DFT results

## orthorhombic LaScO3 (space group Pnma), (001) surface, 8.5 Å thick film
SevenNet-l3i5 (machine-learned potential) results
surface energy per unit area: 1.03 J/m^2